Simulation summary

Calculations on indium at the aluminum position (8-fold site) in tetragonal RuRh2Al3 (P4/mmm) (substituted fraction x = 1/12) with DFT-PBEsol yield a substitution energy E_sub of 1.9 eV.